First-principles data

Formula & Space group & Case & Method & Remark & Result \\
\hline
fluorine-passivated Si(100)-2×1 surface with a single F on every dimer atom & - & Cl atom (bonded to Mo; one of 2 alike) of intact adsorbed MoO2Cl2, adsorbate coverage of 0.85 per nm² & HSE06 ΔSCF on r2SCAN+rVV10 geometries & not checked against measurements; a bond of the surface opens; less sure, as electrons probably drifted into a level that the hole pulls down & E$_{B}$(Cl 2p3/2) − E$_{B}$(Cl 2p3/2, Cl bonded to Mo in MoO$_{2}$Cl$_{2}$ gas) -1.84 eV \\
[Ce(HO$_{2}$)$_{3}$(H$_{2}$O)$_{4}$]⁺ in aqueous solution & - & roughly bicapped square antiprismatic, singlet, ligand bound by 3 O and 3 OH, protonated at coordinated O ×3; ligand, in any protonation state: peroxide & ωB97M-V/SMD//B3LYP-D4 with no outer waters & - & HOMO energy level (E$_{HOMO}$) -10.099 eV; LUMO energy level (E$_{LUMO}$, potentially a diffuse state) -0.983 eV; continuum solvation free energy ΔG$_{solv}$ -393.6 kJ/mol; dipole moment about the center of mass 8.62 D \\
W(110) with 0.9 Br per nm² on its terrace & - & etch step *WBr + *Br → WBr2(g) (the W is an adatom, and takes Br from the terrace), 1.13 nm² cell & r2SCAN+rVV10 & - & W-Br separation at the saddle point (bond formed in the reaction) 2.97 Å; W–Br distance at the saddle point, shorter of two bonds broken by the reaction 2.77 Å; r‡(W-Br), longer of two cleaved bonds 4.26 Å; lower bound for the TS imaginary mode (magnitude) 48 cm⁻¹ \\
β-Si3N4(0001) with 6.0 NH2 and 6.0 NH per nm² & - & band of the symmetric Si-C stretch of CH3 bonded to Si (mixed with the Si-N stretch of N bonded to two C and Si; one mode per cell) at the reacting site after the step N-H* + SiMe2(NMe2)2 → N-SiMe2(NMe2)* + HNMe2, 1.5 nm² cell & PBEsol & not checked against measurements; the product may have lower forms & out-of-plane IR intensity per cell 1.9 km/mol \\
hydrogen adatom on hydrogen-precovered rhodium (111) (10.2 × 10¹⁴ preadsorbed atoms/cm²) & - & surface cell area 1.57 nm² & optB88-vdW//rev-vdW-DF2 & the same calculation in rev-vdW-DF2 missed its lab check on clean surfaces; the clean surface's cell may differ in width & weakening of adsorption relative to the clean surface (positive if weaker) 0.05 eV \\
the reaction MoO(NH)Cl2* → MoO(HCl)NCl* on Mo/N-terminated β-Mo2N(001) & - & - & rev-vdW-DF2 & - & transition-state N–H bond length for the bond being broken 1.66 Å; Cl-H bond length in the transition state (forming bond) 1.38 Å; rigid-slab imaginary frequency at the first-order saddle point, given as a positive number 84 cm⁻¹; net charge on the adsorbate at the saddle point (Bader partitioning) -1.26 e; zero-point energy correction to the forward activation energy -0.12 eV \\
*SiH$_{3}$SiH$_{2}$SiH$_{2}$ → *SiH$_{2}$SiH$_{2}$ + *SiH$_{3}$ on the Si-terminated (112) facet of tetragonal-phase WSi$_{2}$ & - & - & RPBE//rev-vdW-DF2 & not checked against measurements & ΔE$_{r}$ (each adsorbed species calculated separately) -1.00 eV \\
V_O near the a-Al$_{2}$O$_{3}$/a-InGaZn$_{4}$O$_{7}$ interface & - & 1.0 Å into the amorphous InGaZn4O7 from interface 1, total charge +1, reaction: H in the O vacancy → the vacancy + H on a nearby anion & HISS & one path at one site in one model; not checked against measurements & activation energy of the forward reaction 1.99 eV; reverse activation energy 1.69 eV; energy change of the reaction (products minus reactants) 0.30 eV \\
single N-for-O substitution in a low-density model of amorphous InGaZnO$_{4}$ at 5.24 g/cm³ & - & O site, originally CN = 4 with r(O–Zn) = 1.99, 2.00 Å and r(O–In) = 2.05, 2.16 Å, E$_{C}$ − E$_{F}$ = 0, w.r.t. ½N$_{2}$ and ½O$_{2}$ & DD-PBE0 & a learned potential made the glass; not checked against measurements, and a related check on crystals missed; one site in one model & defect formation energy, q = +1 6.20 eV; defect formation energy, q = -1 3.31 eV \\
hydrogen-terminated Ge(111) surface & - & reaction Si2H6(g) + H* → Si2H5* + H2(g) (exchange with a surface group; the molecule's Si atom gives one of its own H atoms to the leaving group, and takes the surface's) at a surface Ge atom, 1.25 nm² surface cell & rev-vdW-DF2//r2SCAN+rVV10 & not checked against measurements & adsorption energy before reaction (negative if bound) -0.21 eV; reaction energy from separated reactants to separated products -0.47 eV; reaction energy from separated reactants to adsorbed products, before desorption -0.51 eV; desorption energy of the gaseous product 0.05 eV \\
ruthenium (Ru) & P6$_{3}$/mmc & free-standing 0.7 nm thick (10-10) film, 6-layer slab, Ru-terminated on both sides with an as-cut outer interlayer spacing of 0.78 Å, ordered O adlayer on the top surface at 8.7 atoms/nm² & r²SCAN & magnetic here, unlike the bulk, perhaps spuriously & perpendicular offset Δz of O above the highest-lying atom of the film 0.97 Å; closest contact distance from adsorbed oxygen to any ruthenium atom 1.99 Å \\
layer of atomic nitrogen adsorbed on silicon-terminated C49-TiSi$_{2}$(021) (cell axes ordered a < c < b) & - & surface cell area 1.36 nm² & r2SCAN+rVV10//rev-vdW-DF2 & not checked against measurements; the surface itself rearranges; lies above a mixture of thinner and denser layers in rev-vdW-DF2 & average formation energy per adsorbate with respect to N$_{2}$ gas, 7.4 adsorbates/nm² -1.14 eV; average formation energy per adsorbate with respect to N$_{2}$ gas, 11.1 adsorbates/nm² -1.07 eV \\